MnNi3 in C2/m by r2SCAN -> avg. Bader vol. (Mn) 10.5 Å^3, avg. Bader vol. (Ni) 11.6 Å^3
NdNi2B2C in I4/mmm by r2SCAN -> avg. Bader vol. (Nd) 16.6 Å^3, avg. Bader vol. (Ni) 12.0 Å^3, avg. Bader vol. (B) 6.6 Å^3, avg. Bader vol. (C) 13.7 Å^3
Ti6AlSn in P-6m2 by r2SCAN -> avg. Bader vol. (Ti) 14.7 Å^3, avg. Bader vol. (Al) 22.1 Å^3, avg. Bader vol. (Sn) 27.8 Å^3
AgFeO3 in R-3 by r²SCAN+U -> avg. Bader vol. (Ag) 13.5 Å^3, avg. Bader vol. (Fe) 7.4 Å^3, avg. Bader vol. (O) 11.9 Å^3
TmOsB4 in Pbam by r2SCAN -> avg. Bader vol. (Tm) 12.3 Å^3, avg. Bader vol. (Os) 15.1 Å^3, avg. Bader vol. (B) 8.1 Å^3
Mg3Ir2Al in Fd-3m by r2SCAN -> avg. Bader vol. (Mg) 6.7 Å^3, avg. Bader vol. (Ir) 37.2 Å^3, avg. Bader vol. (Al) 5.8 Å^3
diindium trisulfide in Pbam by r²SCAN+rVV10 -> avg. Bader vol. (In) 17.6 Å^3, avg. Bader vol. (S) 28.1 Å^3
Mn7F16 in R-3 by r²SCAN+U -> avg. Bader vol. (Mn) 9.4 Å^3, avg. Bader vol. (F) 14.0 Å^3
Pb2TeO6 in P-31c by r2SCAN -> avg. Bader vol. (Pb) 18.4 Å^3, avg. Bader vol. (Te) 8.8 Å^3, avg. Bader vol. (O) 15.4 Å^3
cubic caesium lead bromide by r²SCAN+rVV10 -> avg. Bader vol. (Cs) 45.4 Å^3, avg. Bader vol. (Pb) 23.7 Å^3, avg. Bader vol. (Br) 43.8 Å^3
Zr2As3Se in P4mm by r2SCAN -> avg. Bader vol. (Zr) 13.7 Å^3, avg. Bader vol. (As) 21.7 Å^3, avg. Bader vol. (Se) 24.6 Å^3
TiFe6Al5 in C2/m by r2SCAN -> avg. Bader vol. (Ti) 9.3 Å^3, avg. Bader vol. (Fe) 17.5 Å^3, avg. Bader vol. (Al) 6.7 Å^3
Cu6ScO8Cl in Fm-3m by r2SCAN -> avg. Bader vol. (Cu) 10.2 Å^3, avg. Bader vol. (Sc) 8.1 Å^3, avg. Bader vol. (Cl) 27.7 Å^3, avg. Bader vol. (O) 11.0 Å^3
Na2Li5Sn4 in R-3m by r2SCAN -> avg. Bader vol. (Na) 10.3 Å^3, avg. Bader vol. (Li) 4.4 Å^3, avg. Bader vol. (Sn) 53.2 Å^3
TiPdAl2 in P4/mmm by r2SCAN -> avg. Bader vol. (Ti) 13.1 Å^3, avg. Bader vol. (Pd) 22.0 Å^3, avg. Bader vol. (Al) 12.7 Å^3
CaLa2Pd2 in P4/mbm by r2SCAN -> avg. Bader vol. (Ca) 17.5 Å^3, avg. Bader vol. (La) 26.2 Å^3, avg. Bader vol. (Pd) 31.4 Å^3
Sr2Pd5Sn4 in Fmmm by r2SCAN -> avg. Bader vol. (Sr) 20.7 Å^3, avg. Bader vol. (Pd) 23.8 Å^3, avg. Bader vol. (Sn) 23.7 Å^3
rutile chromium(IV) oxide in P4_2/mnm by r²SCAN+U -> avg. Bader vol. (Cr) 6.8 Å^3, avg. Bader vol. (O) 10.8 Å^3
Zr3Nb2Ge3 in P6_3/mcm by r2SCAN -> avg. Bader vol. (Zr) 16.9 Å^3, avg. Bader vol. (Nb) 16.0 Å^3, avg. Bader vol. (Ge) 22.1 Å^3
Sc2ZnSi2 in P4/mbm by r2SCAN -> avg. Bader vol. (Sc) 11.5 Å^3, avg. Bader vol. (Zn) 18.8 Å^3, avg. Bader vol. (Si) 22.1 Å^3
Ba4Sb2O in I4mm by r²SCAN+rVV10 -> avg. Bader vol. (Ba) 29.5 Å^3, avg. Bader vol. (Sb) 58.5 Å^3, avg. Bader vol. (O) 17.1 Å^3
Y2GeRuO8 in C2 by r2SCAN -> avg. Bader vol. (Y) 11.9 Å^3, avg. Bader vol. (Ge) 7.2 Å^3, avg. Bader vol. (Ru) 9.8 Å^3, avg. Bader vol. (O) 12.6 Å^3
C14H10BrF3O4 in P-1 by r²SCAN+rVV10 -> avg. Bader vol. (C) 8.5 Å^3, avg. Bader vol. (H) 6.3 Å^3, avg. Bader vol. (O) 16.0 Å^3, avg. Bader vol. (Br) 36.5 Å^3, avg. Bader vol. (F) 14.7 Å^3
MgRu2Sn2 in P4/mbm by r2SCAN -> avg. Bader vol. (Mg) 6.9 Å^3, avg. Bader vol. (Ru) 21.4 Å^3, avg. Bader vol. (Sn) 19.7 Å^3
Ca4SiI4 in C2/m by r²SCAN+rVV10 -> avg. Bader vol. (Ca) 15.3 Å^3, avg. Bader vol. (Si) 47.0 Å^3, avg. Bader vol. (I) 50.7 Å^3
Rb2Bi2Ga2O7 in P-3m1 by r2SCAN -> avg. Bader vol. (Rb) 26.0 Å^3, avg. Bader vol. (Bi) 29.4 Å^3, avg. Bader vol. (Ga) 9.3 Å^3, avg. Bader vol. (O) 17.8 Å^3
K2Sc2SnS6 in C2/m by r²SCAN+rVV10 -> avg. Bader vol. (K) 21.4 Å^3, avg. Bader vol. (Sc) 10.1 Å^3, avg. Bader vol. (Sn) 14.4 Å^3, avg. Bader vol. (S) 31.2 Å^3
Rb2CrTe3O12 in R-3m by r2SCAN -> avg. Bader vol. (Rb) 26.9 Å^3, avg. Bader vol. (Cr) 6.7 Å^3, avg. Bader vol. (Te) 8.4 Å^3, avg. Bader vol. (O) 14.0 Å^3
Na5V2N5 in C2/m by r2SCAN -> avg. Bader vol. (Na) 8.3 Å^3, avg. Bader vol. (V) 8.4 Å^3, avg. Bader vol. (N) 18.2 Å^3
YCuHfS4 in Imma by r2SCAN -> avg. Bader vol. (Y) 13.9 Å^3, avg. Bader vol. (Cu) 15.1 Å^3, avg. Bader vol. (Hf) 12.4 Å^3, avg. Bader vol. (S) 27.3 Å^3
Tl2NbSCl5 in I4mm by r²SCAN+rVV10 -> avg. Bader vol. (Tl) 29.4 Å^3, avg. Bader vol. (Nb) 11.2 Å^3, avg. Bader vol. (S) 28.3 Å^3, avg. Bader vol. (Cl) 27.3 Å^3
W3Mn in Pm-3n by r2SCAN -> avg. Bader vol. (W) 16.4 Å^3, avg. Bader vol. (Mn) 11.4 Å^3